Formula & Symmetry & Theory & Result \\
\hline
Mg$_3$RhSn & Cmcm & r2SCAN & C11 125 GPa; C12 36.8 GPa; C13 63.1 GPa; C22 133 GPa; C23 54.6 GPa; C33 92.0 GPa \\
Ba$_2$Ru$_2$Ge$_2$N & C2/m & r2SCAN & L* 70; a* coordinate in CIELAB color space 3; colour coordinate b* -2; C* 4 \\
NiPdPuO6 & P-31c & r²SCAN+U & μ_Ni 1.68 μ_B; μ_Pd 0.05 μ_B; μ_Pu 2.15 μ_B; μ_O -0.05 μ_B \\
C$_{15}$H$_{15}$NO$_5$ & P$\bar{1}$ & r²SCAN+rVV10 & m$_e$* 10.00 m0 \\